Calculated properties

[CCSD(T)//ωB97X-D3(BJ)] gas-phase dissociative ionization e⁻ + Si(NHSiMe3) → Si + NHSiMe3⁺ (rearranged) + 2 e⁻ (remark: not checked against measurements): reaction threshold energy from thermochemistry at 0 K = 10.27 eV